Relaxed structures from a DFT study of AlH3(N(CH3)3) adsorbed on Ru(0001) precovered with 11.8 F per nm²

They can include metastable forms and reference structures, such as a clean host or a free molecule. Learned potentials proposed many of the starting structures, and made any amorphous part.

A slab (AlC3F12H12NRu64), relaxed in rev-vdW-DF2 with the first 32 atoms held:
93
Lattice="10.8425 0 0 -5.4212 9.3898 0 0 0 25" pbc="T T F"
Ru 0 1.565 6
Ru 2.711 1.565 6
Ru 5.421 1.565 6
Ru 8.132 1.565 6
Ru -1.355 3.912 6
Ru 1.355 3.912 6
Ru 4.066 3.912 6
Ru 6.777 3.912 6
Ru -2.711 6.26 6
Ru 0 6.26 6
Ru 2.711 6.26 6
Ru 5.421 6.26 6
Ru -4.066 8.607 6
Ru -1.355 8.607 6
Ru 1.355 8.607 6
Ru 4.066 8.607 6
Ru 1.355 0.783 8.138
Ru 4.066 0.783 8.138
Ru 6.777 0.783 8.138
Ru 9.487 0.783 8.138
Ru 0 3.13 8.138
Ru 2.711 3.13 8.138
Ru 5.421 3.13 8.138
Ru 8.132 3.13 8.138
Ru -1.355 5.477 8.138
Ru 1.355 5.477 8.138
Ru 4.066 5.477 8.138
Ru 6.777 5.477 8.138
Ru -2.711 7.825 8.138
Ru 0 7.825 8.138
Ru 2.711 7.825 8.138
Ru 5.421 7.825 8.138
Ru 4.057 3.901 10.239
Ru 6.799 3.894 10.225
Ru 5.423 6.277 10.229
Ru 0.002 1.563 10.265
Ru 2.713 1.554 10.29
Ru 5.424 1.559 10.27
Ru 8.13 1.556 10.29
Ru -1.349 3.916 10.291
Ru 1.357 3.913 10.288
Ru -0.001 6.241 10.294
Ru -2.697 6.261 10.261
Ru 2.706 6.263 10.268
Ru -4.057 8.608 10.295
Ru -1.365 8.612 10.29
Ru 1.37 8.618 10.293
Ru 4.068 8.609 10.288
Ru 6.742 5.473 12.247
Ru 1.337 0.789 12.34
Ru 9.498 0.778 12.321
Ru 0.013 3.121 12.318
Ru 2.738 3.129 12.34
Ru 5.429 3.171 12.289
Ru 4.093 5.466 12.273
Ru -0.002 7.826 12.319
Ru 4.12 0.801 12.365
Ru 6.722 0.81 12.401
Ru 8.125 3.133 12.351
Ru -1.407 5.508 12.405
Ru 1.402 5.498 12.361
Ru -2.699 7.767 12.375
Ru 2.714 7.778 12.356
Ru 5.418 7.79 12.357
F 2.643 0.019 13.891
F 8.147 0.062 13.893
F 0.036 1.544 13.928
F -0.023 4.653 13.899
H 6.713 5.73 13.871
H 5.352 3.117 13.996
H 4.076 5.527 13.958
F 2.128 6.639 14.023
F 5.402 0.923 14.06
F -2.138 6.587 14.053
F 8.341 2.958 14.235
F -0.012 7.838 14.208
F 2.641 2.964 14.27
F 5.375 7.878 14.298
Al 5.462 4.7 14.731
H 2.326 4.479 15.634
F 6.82 4.551 15.713
H 2.757 6.168 16.041
H 3.867 2.667 16.307
C 2.847 5.123 16.348
N 4.289 4.748 16.424
H 4.923 6.717 16.919
C 4.392 3.36 16.977
H 5.448 3.078 17.064
H 2.403 4.997 17.348
C 4.937 5.714 17.368
H 5.969 5.413 17.561
H 3.918 3.334 17.971
H 4.36 5.731 18.305

A slab (AlC3F12H12NRu64), relaxed in rev-vdW-DF2 with the first 32 atoms held:
93
Lattice="10.8425 0 0 -5.4212 9.3898 0 0 0 25" pbc="T T F"
Ru 0 1.565 6
Ru 2.711 1.565 6
Ru 5.421 1.565 6
Ru 8.132 1.565 6
Ru -1.355 3.912 6
Ru 1.355 3.912 6
Ru 4.066 3.912 6
Ru 6.777 3.912 6
Ru -2.711 6.26 6
Ru 0 6.26 6
Ru 2.711 6.26 6
Ru 5.421 6.26 6
Ru -4.066 8.607 6
Ru -1.355 8.607 6
Ru 1.355 8.607 6
Ru 4.066 8.607 6
Ru 1.355 0.783 8.138
Ru 4.066 0.783 8.138
Ru 6.777 0.783 8.138
Ru 9.487 0.783 8.138
Ru 0 3.13 8.138
Ru 2.711 3.13 8.138
Ru 5.421 3.13 8.138
Ru 8.132 3.13 8.138
Ru -1.355 5.477 8.138
Ru 1.355 5.477 8.138
Ru 4.066 5.477 8.138
Ru 6.777 5.477 8.138
Ru -2.711 7.825 8.138
Ru 0 7.825 8.138
Ru 2.711 7.825 8.138
Ru 5.421 7.825 8.138
Ru 0.016 1.569 10.245
Ru 2.715 6.244 10.245
Ru 4.069 8.606 10.22
Ru 2.714 1.557 10.286
Ru 5.426 1.562 10.278
Ru 8.117 1.572 10.252
Ru -1.354 3.912 10.275
Ru 1.348 3.917 10.286
Ru 4.075 3.913 10.286
Ru 6.782 3.914 10.283
Ru 5.424 6.242 10.252
Ru -2.707 6.258 10.278
Ru 0.001 6.259 10.275
Ru -4.049 8.613 10.252
Ru -1.354 8.602 10.283
Ru 1.342 8.616 10.252
Ru 1.344 0.775 12.333
Ru 4.061 0.787 12.349
Ru 6.794 0.772 12.346
Ru 9.491 0.804 12.274
Ru 0.004 3.112 12.34
Ru 2.708 3.131 12.32
Ru 5.415 3.132 12.349
Ru 1.373 5.483 12.34
Ru 4.067 5.491 12.333
Ru 2.694 7.811 12.274
Ru 5.433 7.818 12.283
Ru 8.136 3.111 12.358
Ru -1.35 5.474 12.356
Ru 6.759 5.49 12.359
Ru -2.73 7.834 12.359
Ru 0.019 7.831 12.358
H 9.505 0.989 13.971
H 2.541 7.707 13.971
H 5.56 7.744 13.984
F 1.346 0.82 14.249
F 4.012 0.871 14.228
F 0.105 3.108 14.232
F 5.317 3.133 14.228
F 8.141 3.104 14.245
F 1.426 5.398 14.232
F -1.34 5.469 14.225
F 4.03 5.467 14.249
F 6.749 5.489 14.245
F -2.735 7.843 14.245
F 0.027 7.83 14.245
F 6.853 0.739 14.261
Al 4.035 8.625 14.289
N 4.056 8.615 16.229
H -0.101 0.942 16.348
H 3.128 6.694 16.346
H 4.915 6.659 16.316
H -4.656 8.769 16.311
H 8.281 0.988 16.385
H 1.939 8.848 16.392
C 4.038 7.193 16.707
C 2.852 9.342 16.749
C 5.306 9.294 16.705
H 4.056 7.194 17.807
H 2.885 9.327 17.849
H 5.317 9.274 17.805
